Simulation summary

PBEsol run on MoCo2Al (space group P4/mmm), (110) surface, 3.8 Å film finished: density of electronic states g(E) within roughly 0.2 eV on either side of the Fermi level = 1.164 states/eV per atom
WC run on ZrCu4Zn (space group F-43m), neutral Zr vacancy (V_Zr), 24-atom cell, from the pure elements (remark: doubtful: it includes the strain energy of another functional's geometry) finished: ΔEf = 2.69 eV
PBEsol run on MoIr8, (100) film, about 8 Å thick ({110} on the underlying cubic axes), with Co for the outermost Ir finished: magnetization M = 0.65 μ_B/atom
HSE06 run on hafnium digermanide (space group C2/c), Si on the Ge site (Si_Ge) (8-fold site), 1 in 20 finished: energy of substitution = -0.06 eV
PBEsol run on Au3GeSb (space group P-1), (010) surface, 12.4 Å film finished: work function = 4.64 eV
PBEsol run on NbAu4 (space group I4/m) finished: mean atomic volume = 17.0 Å³ per atom
r2SCAN+rVV10 run on BaSr2CaTe4 (space group P2/m), Bi on the Te site (Bi_Te) (next to 2 Ba, 1 Ca and 3 Sr), 1 in 16 finished: calculated max. energy gap near EF = 1.081 eV, calculated electronic gap between occupied and empty levels = 0.244 eV
vdW-DF2 run on MoPd2Si3 (space group Pmc21) finished: density of electronic states g(E) within roughly 0.4 eV on either side of the Fermi level = 0.291 states/eV per atom
PBEsol run on Ge5Si (space group P-1), Al on the Ge site (Al_Ge) (site 5 of 5), 1 in 20 finished: energy of substitution = 0.46 eV
PBEsol run on ScTi2VO6 (space group R3), neutral Sc vacancy, 40-atom cell, from the pure elements finished: ΔEf = 3.46 eV
r2SCAN run on Pd2AgGa, film with its surfaces parallel to the (110) planes, about 8 Å thick, with Cu for the outermost Ag finished: work function = 4.65 eV
SG4 run on Ag2In2SiS6 (space group Cc), Al on the Si site (Al_Si), 1 in 4 (remark: doubtful: it includes the strain energy of another functional's geometry) finished: energy of substitution = 0.46 eV